Calculated properties

Compound, System, Functional, Remark, "Activation energy of the defect's diffusivity (charge +1, 100 to 400 °C) [eV]", "Log10 of the diffusivity's Arrhenius prefactor in cm²/s (charge +1, 100 to 400 °C)"
H_i in a-In-Ga-Zn-O (In:Ga:Zn = 2:1:1), "171-atom supercell, sample 1", HISS + transition-state theory with r2SCAN prefactors, "a learned potential made the glass; the activation energy is too high, to judge by measurements", 1.26, -0.7